Simulation summary

## polar orthorhombic (Pca21) ZrO2 with Se on 1.56% of the anion sites, stress-free, Zr32O63Se cell, single domain, axis 1 the long one and 3 along the polarization as counted from fluorite
DFT-r2SCAN results
remark: not checked against measurements
elastic stiffness constant C<sub>11</sub>: 339 GPa
elastic stiffness constant C<sub>22</sub>: 365 GPa
elastic stiffness constant C<sub>33</sub>: 357 GPa
elastic stiffness constant C<sub>23</sub>: 121 GPa
elastic stiffness constant C<sub>13</sub>: 95 GPa
elastic stiffness constant C<sub>12</sub>: 134 GPa

## polar orthorhombic (Pca21) HfO2 with Al on 6.25% of the cation sites and compensating vacancies on 1.56% of the O sites, with the dopants filling adjacent cation planes in turn, normal to the polar phase's c axis, stress-free, Hf30Al2O63 cell, single domain, axis 1 the long one and 3 along the polarization as counted from fluorite
DFT-HSE06 results
remark: not checked against measurements
elastic stiffness constant C<sub>11</sub>: 305 GPa
elastic stiffness constant C<sub>22</sub>: 401 GPa
elastic stiffness constant C<sub>33</sub>: 397 GPa
elastic stiffness constant C<sub>23</sub>: 126 GPa
elastic stiffness constant C<sub>13</sub>: 78 GPa
elastic stiffness constant C<sub>12</sub>: 118 GPa

## polar orthorhombic (Pca21) Hf0.5Zr0.5O2 with Sr on 3.12% of the cation sites and compensating vacancies on 1.56% of the O sites, (001) film at +1% biaxial strain, one quasi-random Zr16Hf15SrO63 cell, single domain, axis 1 the long one and 3 along the polarization as counted from fluorite
DFT (LDA) results
remark: not checked against measurements
elastic stiffness constant C<sub>11</sub>: 359 GPa
elastic stiffness constant C<sub>22</sub>: 374 GPa
elastic stiffness constant C<sub>33</sub>: 355 GPa
elastic stiffness constant C<sub>23</sub>: 121 GPa
elastic stiffness constant C<sub>13</sub>: 116 GPa
elastic stiffness constant C<sub>12</sub>: 136 GPa

## Al<sub>0.75</sub>Sc<sub>0.25</sub>N (wurtzite), La content 8.33% of cation sites, (0001) film at +1% biaxial strain, one quasi-random Al32Sc12La4N48 cell, single domain
r2SCAN+rVV10 results
remark: not checked against measurements
elastic stiffness constant C<sub>11</sub>: 261 GPa
elastic stiffness constant C<sub>12</sub>: 133 GPa
elastic stiffness constant C<sub>13</sub>: 117 GPa
elastic stiffness constant C<sub>33</sub>: 218 GPa
elastic stiffness constant C<sub>44</sub>: 88 GPa